DFT results

r²SCAN+U gives Y3MoO6 (space group R-3, rhombohedral) a mean phonon frequency ⟨ω⟩ for Y atoms of 200 cm^-1, a mean phonon frequency ⟨ω⟩ for Mo atoms of 224 cm^-1 and a mean phonon frequency ⟨ω⟩ for O atoms of 411 cm^-1. r2SCAN gives YZr4O9 (space group P1) a mean phonon frequency ⟨ω⟩ for Y atoms of 194 cm^-1, a mean phonon frequency ⟨ω⟩ for Zr atoms of 214 cm^-1 and a mean phonon frequency ⟨ω⟩ for O atoms of 425 cm^-1. r2SCAN gives RbAuF4 (space group I4/mcm, tetragonal) a mean phonon frequency ⟨ω⟩ for Rb atoms of 86 cm^-1, a mean phonon frequency ⟨ω⟩ for Au atoms of 137 cm^-1 and a mean phonon frequency ⟨ω⟩ for F atoms of 292 cm^-1. r²SCAN+rVV10 gives BaMn2Bi2 (space group I4/mmm, tetragonal) a mean phonon frequency ⟨ω⟩ for Ba atoms of 65 cm^-1, a mean phonon frequency ⟨ω⟩ for Mn atoms of 147 cm^-1 and a mean phonon frequency ⟨ω⟩ for Bi atoms of 77 cm^-1. r2SCAN predicts that BaCaGa4O8 (space group Imm2, orthorhombic) has a mean phonon frequency ⟨ω⟩ for Ba atoms of 89 cm^-1, a mean phonon frequency ⟨ω⟩ for Ca atoms of 206 cm^-1, a mean phonon frequency ⟨ω⟩ for Ga atoms of 255 cm^-1 and a mean phonon frequency ⟨ω⟩ for O atoms of 444 cm^-1. r2SCAN gives LiNbO3-type PbZnO3 (space group R3c, rhombohedral) a mean phonon frequency ⟨ω⟩ for Pb atoms of 132 cm^-1, a mean phonon frequency ⟨ω⟩ for Zn atoms of 168 cm^-1 and a mean phonon frequency ⟨ω⟩ for O atoms of 394 cm^-1. r²SCAN+rVV10 gives As2S5 (space group C2/c) a mean phonon frequency ⟨ω⟩ for As atoms of 163 cm^-1 and a mean phonon frequency ⟨ω⟩ for S atoms of 226 cm^-1. r²SCAN+rVV10 predicts that C16H6O10Ti2 (space group I4122) has a mean phonon frequency ⟨ω⟩ for Ti atoms of 323 cm^-1, a mean phonon frequency ⟨ω⟩ for H atoms of 1662 cm^-1, a mean phonon frequency ⟨ω⟩ for C atoms of 908 cm^-1 and a mean phonon frequency ⟨ω⟩ for O atoms of 502 cm^-1. r²SCAN+rVV10 predicts that BaSrMgAs2 (space group Cmc2_1, orthorhombic) has a mean phonon frequency ⟨ω⟩ for Ba atoms of 81 cm^-1, a mean phonon frequency ⟨ω⟩ for Sr atoms of 119 cm^-1, a mean phonon frequency ⟨ω⟩ for Mg atoms of 229 cm^-1 and a mean phonon frequency ⟨ω⟩ for As atoms of 134 cm^-1. r²SCAN+U gives LaCoSeO6 (space group P312) a mean phonon frequency ⟨ω⟩ for La atoms of 122 cm^-1, a mean phonon frequency ⟨ω⟩ for Co atoms of 351 cm^-1, a mean phonon frequency ⟨ω⟩ for Se atoms of 329 cm^-1 and a mean phonon frequency ⟨ω⟩ for O atoms of 482 cm^-1. r²SCAN+rVV10 gives Ba2Ag2SbP (space group P-6m2, hexagonal) a mean vibrational frequency of 107 cm^-1, a Debye temperature from the first moment of the phonon density of states of 205 K, a largest phonon band gap of 0 cm^-1, a ZPE of 19.9 meV per atom and a specific isochoric heat capacity cv at T = 298 K of 0.227 J/(g K). r²SCAN+rVV10 gives CsDyCdTe3 (space group Cmcm, orthorhombic) a mean phonon frequency ⟨ω⟩ for Cs atoms of 53 cm^-1, a mean phonon frequency ⟨ω⟩ for Dy atoms of 87 cm^-1, a mean phonon frequency ⟨ω⟩ for Cd atoms of 100 cm^-1 and a mean phonon frequency ⟨ω⟩ for Te atoms of 98 cm^-1. r2SCAN gives Gd2GeB2O8 (space group Pbcn, orthorhombic) a mean phonon frequency ⟨ω⟩ for Gd atoms of 134 cm^-1, a mean phonon frequency ⟨ω⟩ for Ge atoms of 309 cm^-1, a mean phonon frequency ⟨ω⟩ for B atoms of 827 cm^-1 and a mean phonon frequency ⟨ω⟩ for O atoms of 515 cm^-1. r²SCAN+rVV10 gives InGaSeS (space group P-3m1, trigonal) a mean phonon frequency ⟨ω⟩ for In atoms of 122 cm^-1, a mean phonon frequency ⟨ω⟩ for Ga atoms of 167 cm^-1, a mean phonon frequency ⟨ω⟩ for Se atoms of 148 cm^-1 and a mean phonon frequency ⟨ω⟩ for S atoms of 252 cm^-1. r2SCAN predicts that BaSn(OH)6 (space group P21/c) has a mean phonon frequency ⟨ω⟩ for Ba atoms of 95 cm^-1, a mean phonon frequency ⟨ω⟩ for Sn atoms of 196 cm^-1, a mean phonon frequency ⟨ω⟩ for O atoms of 393 cm^-1 and a mean phonon frequency ⟨ω⟩ for H atoms of 1658 cm^-1. r2SCAN gives ordered Ga1.75Al0.25O3 (space group P-1, triclinic) a mean phonon frequency ⟨ω⟩ for Ga atoms of 248 cm^-1, a mean phonon frequency ⟨ω⟩ for Al atoms of 403 cm^-1 and a mean phonon frequency ⟨ω⟩ for O atoms of 499 cm^-1. r²SCAN+U predicts that Rb2MnF6 (space group P6_3mc, hexagonal) has a mean phonon frequency ⟨ω⟩ for Rb atoms of 81 cm^-1, a mean phonon frequency ⟨ω⟩ for Mn atoms of 383 cm^-1 and a mean phonon frequency ⟨ω⟩ for F atoms of 301 cm^-1. r2SCAN gives CoRu3 (space group P-6m2, hexagonal) a mean phonon frequency ⟨ω⟩ for Co atoms of 179 cm^-1 and a mean phonon frequency ⟨ω⟩ for Ru atoms of 199 cm^-1. r2SCAN predicts that SrAl2As2O7 (space group R32) has a mean phonon frequency ⟨ω⟩ for Sr atoms of 117 cm^-1, a mean phonon frequency ⟨ω⟩ for Al atoms of 487 cm^-1, a mean phonon frequency ⟨ω⟩ for As atoms of 239 cm^-1 and a mean phonon frequency ⟨ω⟩ for O atoms of 460 cm^-1. r²SCAN+rVV10 gives KPrTe2 (space group R-3m) a mean phonon frequency ⟨ω⟩ for K atoms of 112 cm^-1, a mean phonon frequency ⟨ω⟩ for Pr atoms of 97 cm^-1 and a mean phonon frequency ⟨ω⟩ for Te atoms of 92 cm^-1. r2SCAN gives Ba(IO3)2 (space group C2/c) a mean phonon frequency ⟨ω⟩ for Ba atoms of 96 cm^-1, a mean phonon frequency ⟨ω⟩ for I atoms of 190 cm^-1 and a mean phonon frequency ⟨ω⟩ for O atoms of 400 cm^-1. r2SCAN gives Ti3VN4 (space group Pm-3m, cubic) a mean phonon frequency ⟨ω⟩ for Ti atoms of 251 cm^-1, a mean phonon frequency ⟨ω⟩ for V atoms of 243 cm^-1 and a mean phonon frequency ⟨ω⟩ for N atoms of 539 cm^-1. r²SCAN+U gives PtCr2O6 (space group Pnnm, orthorhombic) a mean vibrational frequency of 413 cm^-1, a Debye temperature from the first moment of the phonon density of states of 792 K, a largest phonon band gap of 15 cm^-1, a ZPE of 76.7 meV per atom and a specific isochoric heat capacity cv at T = 298 K of 0.405 J/(g K). r2SCAN gives CdThMo3O12 (space group P6_3/m, hexagonal) a mean phonon frequency ⟨ω⟩ for Cd atoms of 121 cm^-1, a mean phonon frequency ⟨ω⟩ for Th atoms of 115 cm^-1, a mean phonon frequency ⟨ω⟩ for Mo atoms of 299 cm^-1 and a mean phonon frequency ⟨ω⟩ for O atoms of 423 cm^-1.